{"formula": "amorphous SiO2 with 4.1 OH per nm²", "case": "tricarbonyl(trimethylenemethane)ruthenium adsorbed on a full inhibitor layer of 1,2,4-triazole (bound by triazole + OH* → C2H2N3* + H2O; 3.4 per nm²), 1.45 nm² cell", "xc": "transition-state theory on r²SCAN+rVV10", "remark": "not checked against measurements; one patch of a glass that a learned potential made; the slab has a lower form; with estimated vibrations", "Arrhenius desorption activation energy of the intact molecule at 250 °C [eV]": 0.49, "log10 of the frequency factor for molecular desorption in s⁻¹ at 250 °C": 17.6, "log10 k_des (k_des in s⁻¹) for desorption of the intact molecule at 150 °C": 11.7, "log10 k_des (k_des in s⁻¹) for desorption of the intact molecule at 250 °C": 12.9}
{"formula": "a-Al2O3 with a surface OH coverage of 7.2 per nm²", "case": "Mo(CO)6 adsorbed on a full inhibitor layer of pyridine (bound by pyridine → pyridine*; 0.9 per nm²), 1.11 nm² cell", "xc": "transition-state theory on ωB97M-V//r²SCAN+rVV10", "remark": "not checked against measurements; one patch of a glass that a learned potential made; the slab has a lower form; with estimated vibrations", "Arrhenius desorption activation energy of the intact molecule at 250 °C [eV]": 0.83, "log10 k_des (k_des in s⁻¹) for desorption of the intact molecule at 150 °C": 6.5, "log10 k_des (k_des in s⁻¹) for desorption of the intact molecule at 250 °C": 8.4, "log10 k_des (k_des in s⁻¹) for desorption of the intact molecule at 350 °C": 9.7}
{"formula": "a-HfO2 with a surface OH coverage of 6.7 per nm²", "case": "tetrakis(dimethylamido)hafnium adsorbed on a full inhibitor layer of chlorotrimethylsilane (bound by SiMe3Cl + H* → SiC3H9* + HCl; 2.5 per nm²), 1.19 nm² cell", "xc": "transition-state theory on HSE06-D3(BJ)//r²SCAN+rVV10", "remark": "not checked against measurements; one patch of a glass that a learned potential made; with estimated vibrations", "Arrhenius desorption activation energy of the intact molecule at 250 °C [eV]": 0.92, "log10 k_des (k_des in s⁻¹) for desorption of the intact molecule at 150 °C": 8.1, "log10 k_des (k_des in s⁻¹) for desorption of the intact molecule at 250 °C": 10.2, "log10 k_des (k_des in s⁻¹) for desorption of the intact molecule at 350 °C": 11.6}
{"formula": "Ru (0001), bare", "case": "bis(2,4-dimethylpentadienyl)ruthenium adsorbed on a full inhibitor layer of acetylacetone (enol) (bound by Hacac → C5H7O2* + ½ H2; 2.5 per nm²), 1.57 nm² cell", "xc": "transition-state theory on r²SCAN+rVV10", "remark": "not checked against measurements; with estimated vibrations", "Arrhenius desorption activation energy of the intact molecule at 250 °C [eV]": 0.73, "log10 of the frequency factor for molecular desorption in s⁻¹ at 250 °C": 18.9, "log10 k_des (k_des in s⁻¹) for desorption of the intact molecule at 150 °C": 10.2, "log10 k_des (k_des in s⁻¹) for desorption of the intact molecule at 250 °C": 11.9, "log10 k_des (k_des in s⁻¹) for desorption of the intact molecule at 350 °C": 13.0}
{"formula": "amorphous MoO3 with 4.1 OH per nm² (a model of molybdenum's native oxide)", "case": "tricarbonyl(cycloheptatriene)molybdenum adsorbed, 1.46 nm² cell", "xc": "transition-state theory on r²SCAN+rVV10", "remark": "not checked against measurements; an electron probably moves on adsorption; one patch of a glass that a learned potential made", "Arrhenius desorption activation energy of the intact molecule at 250 °C [eV]": 1.05, "log10 of the frequency factor for molecular desorption in s⁻¹ at 250 °C": 18.2, "log10 k_des (k_des in s⁻¹) for desorption of the intact molecule at 150 °C": 5.7, "log10 k_des (k_des in s⁻¹) for desorption of the intact molecule at 250 °C": 8.1, "log10 k_des (k_des in s⁻¹) for desorption of the intact molecule at 350 °C": 9.7, "log10 k_des (k_des in s⁻¹) for desorption of the intact molecule at 450 °C": 10.9}
{"formula": "W (110), bare", "case": "HfCl4 adsorbed on a full inhibitor layer of methanesulfonic acid (bound by MeSO3H → CH3SO3* + ½ H2; 6.1 per nm²), 1.48 nm² cell", "xc": "transition-state theory on rev-vdW-DF2//r²SCAN+rVV10", "remark": "not checked against measurements; with estimated vibrations", "Arrhenius desorption activation energy of the intact molecule at 250 °C [eV]": 0.86, "log10 k_des (k_des in s⁻¹) for desorption of the intact molecule at 150 °C": 8.0, "log10 k_des (k_des in s⁻¹) for desorption of the intact molecule at 250 °C": 10.0, "log10 k_des (k_des in s⁻¹) for desorption of the intact molecule at 350 °C": 11.3}
{"formula": "a-TiO2 with a surface OH coverage of 4.1 per nm²", "case": "MoCl5 adsorbed, 1.46 nm² cell", "xc": "transition-state theory on HSE06-D3(BJ)//r²SCAN+rVV10", "remark": "not checked against measurements; includes a surface proton's move; one patch of a glass that a learned potential made", "Arrhenius desorption activation energy of the intact molecule at 250 °C [eV]": 1.51, "log10 k_des (k_des in s⁻¹) for desorption of the intact molecule at 150 °C": 0.3, "log10 k_des (k_des in s⁻¹) for desorption of the intact molecule at 250 °C": 3.8, "log10 k_des (k_des in s⁻¹) for desorption of the intact molecule at 350 °C": 6.1, "log10 k_des (k_des in s⁻¹) for desorption of the intact molecule at 450 °C": 7.7}
{"formula": "Mo (110), bare", "case": "HfCl4 adsorbed on a full inhibitor layer of acetylacetone (enol) (bound by Hacac → C5H7O2* + ½ H2; 3.3 per nm²), 1.54 nm² cell", "xc": "transition-state theory on optB88-vdW//r²SCAN+rVV10", "remark": "not checked against measurements; with estimated vibrations", "Arrhenius desorption activation energy of the intact molecule at 250 °C [eV]": 0.48, "log10 k_des (k_des in s⁻¹) for desorption of the intact molecule at 150 °C": 10.7, "log10 k_des (k_des in s⁻¹) for desorption of the intact molecule at 250 °C": 11.8, "log10 k_des (k_des in s⁻¹) for desorption of the intact molecule at 350 °C": 12.5}
{"formula": "clean (100)-oriented TiN surface", "case": "bis(ethylcyclopentadienyl)ruthenium adsorbed on a full inhibitor layer of trimethoxy(propyl)silane (bound by Si(nPr)(OMe)3 → SiC5H13O2* + CH3O*; 1.7 per nm²), 1.78 nm² cell", "xc": "transition-state theory on optB88-vdW//r²SCAN+rVV10", "remark": "not checked against measurements; its electronic state is in doubt; with estimated vibrations", "Arrhenius desorption activation energy of the intact molecule at 250 °C [eV]": 0.74, "log10 k_des (k_des in s⁻¹) for desorption of the intact molecule at 150 °C": 9.5, "log10 k_des (k_des in s⁻¹) for desorption of the intact molecule at 250 °C": 11.2, "log10 k_des (k_des in s⁻¹) for desorption of the intact molecule at 350 °C": 12.3}
{"formula": "a-Si3N4 slab terminated by NH2 (4.3 nm⁻²) and NH (4.3 nm⁻²)", "case": "Mo(C6H6)2 adsorbed on a full inhibitor layer of acetic acid (bound by AcOH + NH2* → C2H3O2* + NH3; 4.3 per nm²), less one molecule per cell,, 1.16 nm² cell", "xc": "transition-state theory on ωB97M-V//r²SCAN+rVV10", "remark": "not checked against measurements; a structure isn't fully relaxed; one patch of a glass that a learned potential made; the slab has a lower form; with estimated vibrations", "Arrhenius desorption activation energy of the intact molecule at 250 °C [eV]": 0.84, "log10 k_des (k_des in s⁻¹) for desorption of the intact molecule at 150 °C": 6.4, "log10 k_des (k_des in s⁻¹) for desorption of the intact molecule at 250 °C": 8.4, "log10 k_des (k_des in s⁻¹) for desorption of the intact molecule at 350 °C": 9.6}
{"formula": "hydroxylated monoclinic ZrO2(-111) facet bearing 4.5 bridging OH groups per square nanometer", "case": "tricarbonyl(trimethylenemethane)ruthenium adsorbed on a full inhibitor layer of butanal (bound by butanal + H* → C4H9O*; 3.0 per nm²), 1.33 nm² cell", "xc": "transition-state theory on r²SCAN+rVV10", "remark": "not checked against measurements; with estimated vibrations", "Arrhenius desorption activation energy of the intact molecule at 250 °C [eV]": 0.48, "log10 of the frequency factor for molecular desorption in s⁻¹ at 250 °C": 17.6, "log10 k_des (k_des in s⁻¹) for desorption of the intact molecule at 150 °C": 11.8, "log10 k_des (k_des in s⁻¹) for desorption of the intact molecule at 250 °C": 12.9}
{"formula": "a-Ta2O5 with a surface OH coverage of 4.7 per nm²", "case": "MoO2Cl2 adsorbed on a full inhibitor layer of bis(dimethylamino)dimethylsilane (bound by SiMe2(NMe2)2 + H* → SiC4H12N* + C2H7N; 3.1 per nm²), 1.27 nm² cell", "xc": "transition-state theory on optB88-vdW//r²SCAN+rVV10", "remark": "not checked against measurements; one patch of a glass that a learned potential made; the slab has a lower form; with estimated vibrations", "Arrhenius desorption activation energy of the intact molecule at 400 °C [eV]": 0.90, "log10 k_des (k_des in s⁻¹) for desorption of the intact molecule at 250 °C": 9.4, "log10 k_des (k_des in s⁻¹) for desorption of the intact molecule at 400 °C": 11.4, "log10 k_des (k_des in s⁻¹) for desorption of the intact molecule at 550 °C": 12.6}
{"formula": "bare Cu(111)", "case": "isopropanol adsorbed, 0.88 nm² cell", "xc": "transition-state theory on r²SCAN+rVV10", "Arrhenius desorption activation energy of the intact molecule at 250 °C [eV]": 0.62, "log10 of the frequency factor for molecular desorption in s⁻¹ at 250 °C": 16.2, "log10 k_des (k_des in s⁻¹) for desorption of the intact molecule at 150 °C": 8.8, "log10 k_des (k_des in s⁻¹) for desorption of the intact molecule at 250 °C": 10.2, "log10 k_des (k_des in s⁻¹) for desorption of the intact molecule at 350 °C": 11.2, "log10 k_des (k_des in s⁻¹) for desorption of the intact molecule at 450 °C": 11.8}
{"formula": "4H-SiC(0001), with one H on each top Si atom", "case": "bis(ethylcyclopentadienyl)ruthenium adsorbed, 0.98 nm² cell", "xc": "transition-state theory on ωB97M-V//r²SCAN+rVV10", "remark": "not checked against measurements; crowded by its periodic images; on the hexagonally stacked one of this polytype's two terraces", "Arrhenius desorption activation energy of the intact molecule at 250 °C [eV]": 0.67, "log10 k_des (k_des in s⁻¹) for desorption of the intact molecule at 150 °C": 8.8, "log10 k_des (k_des in s⁻¹) for desorption of the intact molecule at 250 °C": 10.4, "log10 k_des (k_des in s⁻¹) for desorption of the intact molecule at 350 °C": 11.4, "log10 k_des (k_des in s⁻¹) for desorption of the intact molecule at 450 °C": 12.1}